First-principles data

Within DFT-PBE, Al$_{13}$Cr$_4$Si$_4$ in F$\bar{4}$3m, #216 is found to have a formation energy from the elements of -0.18 eV per atom. Within rev-vdW-DF2, MoWSSe$_3$ in P3m1, #156 is found to have a formation energy from the elements of -0.70 eV per atom. AuGaSeTe in P3m1 was studied in PBE+D3(BJ), where its formation energy from the elements equals -0.03 eV per atom. PtVS$_2$Se$_2$ in C2/m, #12 was studied in PET-OMat-S (machine-learned potential) (remark: doubtful: it includes the strain energy of another functional's geometry), where its formation energy from the elements equals -0.46 eV per atom. Within DFT (LDA), PtIr$_2$TiSi$_4$ in Pm, #6 (remark: doubtful: it includes the strain energy of another functional's geometry) is found to have a formation energy from the elements of -0.51 eV per atom. BaSeO in Cc was studied in MACE-MPA-0 (machine-learned potential) (remark: doubtful: it relaxed to a cell whose proportions differ from the given one's by over 8%), where its formation energy from the elements equals -1.73 eV per atom. Within DFT-PBEsol, Sc2V2PtCu in P4/mmm is found to have a formation energy from the elements of -0.13 eV per atom. Within DFT-PBE, Sn$_2$S$_3$Se in P3m1, #156 (remark: doubtful: it includes the strain energy of another functional's geometry) is found to have a formation energy from the elements of -0.02 eV per atom.